Calculated properties

At the r2SCAN level, α-vanadium pentoxide ((001)-plane biaxial strain: -1.2%) shows a d_max from V to its first coordination shell of 2.023 angstrom and a perpendicular strain ε⊥ along the (001) normal of 2.924 %.
According to PBE, MnVO4 (Cmmm) (+1% biaxial strain in the (001) plane) has a d_max from V to its first coordination shell of 1.938 angstrom and a perpendicular strain ε⊥ along the (001) normal of -0.692 %.
According to PBE, VNbTi2O8 (C2/m, monoclinic) (under 1.5 GPa pressure) has a d_max from V to its first coordination shell of 2.002 angstrom and a (V − V0)/V0 of -0.712 %.